DFT results

SiH(CH3)3 adsorbed on Mo(110) with an Si precoverage of 10.7 nm⁻², slab area 1.12 × 10⁻¹⁴ cm² per cell / rev-vdW-DF2 / net adsorbate charge (Bader partitioning of the electron density): -0.04 e / change in work function due to adsorption: -0.26 eV / highest harmonic vibrational frequency of the adsorbate: 3009 cm-1